DFT results

Po3TeSe8 (P2/m); PBEsol+D3(BJ)+SOC (remark: doubtful: it includes the strain energy of another functional's geometry); energy of mixing from TeSe2 and PoSe2 in the R-3m structure 1.610 meV/atom